{"compound": "Y2FeO5", "space_group": "C2/m", "method": "the learned potential PET-OMATPES, at its own relaxed structure and not DFT's", "mean atomic volume of the MLFF-optimized structure [Å3/atom]": 12.62, "E_f (MLIP energies, MLIP-relaxed geometries) [eV/atom]": -2.997, "ML-potential decomposition energy (negative if stable, all structures relaxed with the same potential) [meV/atom]": -10}
{"compound": "Li2SrTe2", "space_group": "P-3m1", "method": "r2SCAN+rVV10", "magnetic moment per atom [Bohr magnetons per atom]": 0.0}
{"compound": "FeMoO4", "space_group": "I4_1md", "method": "r2SCAN+U", "maximum altermagnetic spin splitting [eV]": 0.72, "average altermagnetic spin splitting [eV]": 0.202, "energy of the lowest non-altermagnetic order relative to the lowest altermagnetic order [meV per magnetic atom]": 23.4}
{"compound": "Cs2LiMoCl6", "space_group": "R-3", "method": "r2SCAN+U+rVV10", "density [g cm⁻³]": 3.51, "energy relative to the most stable decomposition products [meV/atom]": 59}
{"compound": "ZnBeS2", "space_group": "R3m", "method": "HSE", "calculated min. direct gap [eV]": 4.34}
{"compound": "YOs2B3", "space_group": "Cmcm", "method": "r²SCAN", "density [g cm⁻³]": 12.21, "energy relative to the most stable decomposition products [meV/atom]": 72, "energy of cohesion [eV/atom]": 6.96, "N(E_F) [per eV per atom]": 0.25}
{"compound": "ZnNi3GaRuO8", "space_group": "R3m", "method": "r2SCAN+U", "largest atomic magnetic moment [μ_B]": 1.62, "μ_0M_s [T]": 0.24, "energy gain of the FM state over the most stable alternative spin configuration [meV per magnetic atom]": -95.7}
{"compound": "LiSc3Mg3Si2", "space_group": "P-62m", "method": "GGA-PBE", "magnetic moment per atom [Bohr magnetons per atom]": 0.0}
{"compound": "Cu5Ta2S8", "space_group": "I-42m", "method": "r2SCAN+rVV10", "magnetic moment per atom [Bohr magnetons per atom]": 0.0}
{"compound": "CsCaZnCl5", "space_group": "P-1", "method": "r2SCAN+rVV10", "magnetic moment per atom [Bohr magnetons per atom]": 0.0}
{"compound": "CoMnTe", "space_group": "F-43m", "method": "r²SCAN", "magnetic moment per atom [Bohr magnetons per atom]": 1.3}
{"compound": "Ag5Fe3Al2S10", "space_group": "Pm", "method": "r2SCAN+rVV10", "magnetic moment per atom [Bohr magnetons per atom]": 0.0}